DFT results

| Compound | Space group | System | Method | Remark | Vertical photoionization energy for electron emission from charge state -3 [eV] | Vertical emission energy for radiative hole capture at charge state -3 [eV] |
|---|---|---|---|---|---|---|
| β-trisilicon tetranitride | P63/m | Y-for-Si substitution (YSi), net spin 1 μB at charge -2 and 0 μB at charge -3, in a metastable form at charge -2 | HISS | one charge is never the lowest (negative U); such values missed their lab check | 3.08 | 3.55 |